Task: estimate the DFT-PBEsol result for Al3PAs2 in Imm2 (-1.5% biaxial strain in the (001) plane) (remark: without LO-TO splitting).
Answer: top optical phonon 425 cm⁻¹